Calculated properties

ScLaOSe2 (space group Pnma); HSE06; theoretical energy gap 1.8 eV